DFT results

AlLi3Pt4 (P-6m2) / r²SCAN / energy of formation -0.63 eV per atom